- Cu2 La2 Sn1 (No. 71): r²SCAN EPC constant λ 0.562, electron MFP at 300 K 3.615 nm